| Crystal | Space group | Method | Remark | Result |
|---|---|---|---|---|
| Y₂Ni₃MnGe₄ | P4̄m2, no. 115 | DFT (PBEsol) | doubtful | spin polarisation in the vicinity of the Fermi level 15.61 % |
| TaRuPt₄ | F4̄3m, no. 216 | r2SCAN meta-GGA | - | spin polarisation in the vicinity of the Fermi level -29.64 %; modulus of rigidity (Hill average) 111.2 GPa; VRH Young's modulus 291.4 GPa; elastic stiffness constant C11 377.5 GPa; elastic stiffness constant C12 193.5 GPa; elastic stiffness constant C44 126.3 GPa |